Simulation summary

Ca$_{4}$N$_{2}$HI [R$\bar{3}$m, no. 166] was studied in PBEsol, where its elastic constant C$_{13}$ equals 23.51 GPa, its elastic constant C$_{33}$ equals 81.89 GPa, its elastic constant C$_{44}$ equals 30.75 GPa, its VRH Poisson's ratio equals 0.217, its longitudinal acoustic velocity (polycrystalline average) equals 5.506 km/s and its isotropic aggregate V$_{S}$ equals 3.308 km/s.
HfPtPd$_{2}$ [I4/mmm, no. 139] was studied in PBEsol, where its elastic constant C$_{13}$ equals 171.6 GPa, its elastic constant C$_{33}$ equals 297.6 GPa, its elastic constant C$_{44}$ equals 113.2 GPa, its direction-averaged ω$_{p}$ equals 4.200 eV, its ħω_p,ab equals 3.744 eV and its unscreened plasma frequency along c equals 4.987 eV.
WRu$_{2}$Ni [P4/mmm, no. 123] was studied in HSE06, where its elastic constant C$_{13}$ equals 268.6 GPa, its elastic constant C$_{33}$ equals 472.1 GPa, its elastic constant C$_{44}$ equals 226.7 GPa, its VRH Poisson's ratio equals 0.272, its longitudinal acoustic velocity (polycrystalline average) equals 6.310 km/s and its isotropic aggregate V$_{S}$ equals 3.534 km/s.
Within PBEsol, Y2SiSe [P4/mmm] is found to have an elastic constant C$_{13}$ of 20.41 GPa, an elastic constant C$_{33}$ of 204.2 GPa, an elastic constant C$_{44}$ of 34.54 GPa, a direction-averaged ω$_{p}$ of 3.096 eV, a ħω_p,ab of 3.051 eV and an unscreened plasma frequency along c of 3.185 eV.
Within PBEsol, CaCoPtO$_{6}$ [P312, no. 149] is found to have an elastic constant C$_{13}$ of 74.56 GPa, an elastic constant C$_{33}$ of 108.8 GPa, an elastic constant C$_{44}$ of 48.12 GPa, a VRH Poisson's ratio of 0.311, a longitudinal acoustic velocity (polycrystalline average) of 5.418 km/s and an isotropic aggregate V$_{S}$ of 2.840 km/s.
Within LDA, ZrTiPt2Si2 [P-4m2] is found to have an elastic constant C$_{13}$ of 144.7 GPa, an elastic constant C$_{33}$ of 252.6 GPa, an elastic constant C$_{44}$ of 87.22 GPa, a VRH Poisson's ratio of 0.323, a longitudinal acoustic velocity (polycrystalline average) of 5.439 km/s and an isotropic aggregate V$_{S}$ of 2.784 km/s.
Within rev-vdW-DF2, AgIrS$_{2}$ [P$\bar{3}$m1, no. 164] is found to have an elastic constant C$_{13}$ of 83.75 GPa, an elastic constant C$_{33}$ of 118.0 GPa, an elastic constant C$_{44}$ of 1.86 GPa and a VRH Poisson's ratio of 0.437.
Fe$_{2}$RuAl$_{3}$ [P4/mmm, no. 123] was studied in PBEsol, where its elastic constant C$_{13}$ equals 153.2 GPa, its elastic constant C$_{33}$ equals 298.9 GPa, its elastic constant C$_{44}$ equals 142.0 GPa, its largest single-site spin moment (m$_{max}$) equals 0.781 Bohr magnetons, its VRH Poisson's ratio equals 0.259 and its longitudinal acoustic velocity (polycrystalline average) equals 7.098 km/s.
Sr$_{3}$FeNb$_{2}$O$_{9}$ [P$\bar{3}$m1, no. 164] was studied in PBEsol, where its elastic constant C$_{13}$ equals 112.4 GPa, its elastic constant C$_{33}$ equals 270.0 GPa, its elastic constant C$_{44}$ equals 76.87 GPa, its largest single-site spin moment (m$_{max}$) equals 3.574 Bohr magnetons, its VRH Poisson's ratio equals 0.296 and its longitudinal acoustic velocity (polycrystalline average) equals 6.875 km/s.
Within PBEsol, WC-type OsB is found to have an elastic constant C$_{13}$ of 214.4 GPa, an elastic constant C$_{33}$ of 845.5 GPa, an elastic constant C$_{44}$ of 209.5 GPa, a VRH Poisson's ratio of 0.254, a longitudinal acoustic velocity (polycrystalline average) of 6.492 km/s and an isotropic aggregate V$_{S}$ of 3.728 km/s.
MgNi$_{2}$Al [P4/mmm, no. 123] was studied in HISS, where its elastic constant C$_{13}$ equals 107.8 GPa, its elastic constant C$_{33}$ equals 143.4 GPa, its elastic constant C$_{44}$ equals 93.63 GPa, its VRH Poisson's ratio equals 0.302, its longitudinal acoustic velocity (polycrystalline average) equals 5.996 km/s and its isotropic aggregate V$_{S}$ equals 3.192 km/s.
Within PBEsol, Nb$_{2}$Mn [I4/mmm, no. 139] is found to have an elastic constant C$_{13}$ of 158.4 GPa, an elastic constant C$_{33}$ of 308.2 GPa, an elastic constant C$_{44}$ of 63.13 GPa, a VRH Poisson's ratio of 0.356, a longitudinal acoustic velocity (polycrystalline average) of 5.928 km/s and an isotropic aggregate V$_{S}$ of 2.802 km/s.